First-principles data

Task: estimate the PBEsol result for Ar diffusing interstitially in cassiterite (tin(IV) oxide) (path: the lowest for long-range travel along one line, charge 0) (remark: not checked against measurements).
Answer: activation energy for migration 0.22 eV, migration volume (positive if pressure raises the barrier) 1.2 Å³, strain derivative of the migration barrier for biaxial strain in the (001) plane (tensile positive) -21 meV/%, min. dE_m/dε over orientations (uniaxial stress ∥ [100], tensile ε > 0) -10 meV/% and upper limit over orientations of the slope of hopping barrier versus tensile strain, uniaxial loading along [100] 1 meV/%

Q: What does optB86b-vdW on r²SCAN geometries give for vanadium diffusing interstitially in tungsten mononitride (WN) (Pm-3m, cubic) (remark: not checked against measurements; a lower path may be missing)?
A: The activation energy for migration in three dimensions is 6.55 eV and the highest saddle-point energy along the V diffusion path relative to bulk V is 4.89 eV.

Q: What does r2SCAN give for Ni diffusion by exchange with a vacancy in iridium monosilicide (IrSi) (Pnma, orthorhombic) (on Si's site, paired with a vacancy of Si, axes b < a < c) (remark: not checked against measurements; an upper bound; activation energies built on it missed their lab check)?
A: The energy barrier for migration parallel to [010] is 0.61 eV, the upper bound on the migration barrier for three-dimensional diffusion is 1.54 eV and the highest saddle-point energy for solute jumps, relative to the most stable solute–vacancy pair is 0.35 eV.

Q: What does r2SCAN give for Ga diffusing interstitially in molybdenum monocarbide (MoC) (P-6m2, hexagonal) (remark: not checked against measurements)?
A: The migration barrier within the (001) plane is 1.50 eV, the upper bound on the migration barrier for three-dimensional diffusion is 4.49 eV and the highest saddle-point energy along the Ga diffusion path relative to bulk Ga is 8.49 eV.

Task: estimate the HSE06 result for O migration by the interstitial mechanism in ZnTe (F-43m) (path: the lowest for long-range travel, charge -2) (remark: not checked against measurements).
Answer: activation energy for migration 1.89 eV, migration volume (positive if pressure raises the barrier) -13.6 Å³, biaxial strain sensitivity of the activation energy for migration, (001) plane, tension positive, signed minimum over orientations 25 meV/%, rate of change of the diffusion barrier with equibiaxial tensile strain in the (001) plane, highest value over orientations 62 meV/%, min. dE_m/dε over orientations (uniaxial stress ∥ [110], tensile ε > 0) -43 meV/% and upper limit over orientations of the slope of hopping barrier versus tensile strain, uniaxial loading along [110] 68 meV/%

Task: estimate the r2SCAN result for diffusion of the pair of substitutional Mn and a vacancy on Ni sites along the Σ5 (310)[001] symmetric tilt grain boundary in CsCl-type NiAl (remark: not checked against measurements; a lower path may exist).
Answer: barrier height for diffusive migration along [001] 1.91 eV, barrier height for diffusive migration along [1-30] 4.04 eV, lowest-direction migration energy relative to bulk -0.93 eV and migration barrier in the easiest direction minus the bulk's, plus the segregation energy -2.09 eV

Task: estimate the PBEsol on r²SCAN geometries result for Nb diffusing interstitially in molybdenum mononitride (MoN) (Pnma, orthorhombic) (axes b < c < a) (remark: not checked against measurements; the perfect host can distort, which makes this less sure).
Answer: energy barrier for migration parallel to [010] 2.69 eV, activation energy for migration in three dimensions 2.79 eV, highest saddle-point energy along the Nb diffusion path relative to bulk Nb 9.82 eV, true interstitial energy above the ground-state configuration on a host lattice site 1.65 eV and interstitial migration energy E_m along a path that never takes a substitutional site 1.89 eV

Q: What does r2SCAN give for Re diffusing interstitially in dititanium nitride (Ti2N) (P4_2/mnm, tetragonal) (remark: not checked against measurements; a lower, disordered structure isn't counted)?
A: The energy barrier for migration parallel to [001] is 0.25 eV, the activation energy for migration in three dimensions is 1.03 eV and the highest saddle-point energy along the Re diffusion path relative to bulk Re is 6.28 eV.